We ran PBEsol on Si: the Si(001) surface with 2 O and 4 H added, and 2 Si removed, structure b7f190 and found that its energy from the start is -0.30 eV.